DFT results

| Compound | Symmetry | Method | Mean atomic volume [Å³/atom] |
|---|---|---|---|
| Mg2Be8C5 | I4/mmm | r2SCAN | 8 |